According to DFT (PBEsol), Hg₅S₂Se₂Te in C222 has a crystal density of 7.852 g/cm³, an average nearest-neighbour interatomic distance of 2.625 angstrom, a unit-cell parameter a of 6.124 angstrom, a lattice parameter b of 30.49 angstrom and a lattice parameter c of 6.128 angstrom.
According to DFT-LDA, PtCoRu₂Si₈ in P2/m has a crystal density of 6.578 g/cm³, an average nearest-neighbour interatomic distance of 2.342 angstrom, a unit-cell parameter a of 6.906 angstrom, a lattice parameter b of 3.813 angstrom, a lattice parameter c of 6.987 angstrom and a β (conventional cell) of 110.9 deg.